Calculated properties

ωB97X-D3(BJ) gives the reactant complex (RC) for the ligand-exchange reaction TaH<sub>3</sub>I<sub>2</sub> + AlH<sub>3</sub> → TaH<sub>4</sub>I + AlH<sub>2</sub>I in the gas phase (multiplicity = 1) an order of the additional hydrogen-aluminum bond between the two reacting species from Mayer analysis of 0.51 and a Hirshfeld fragment charge (first reactant) of -0.23 e.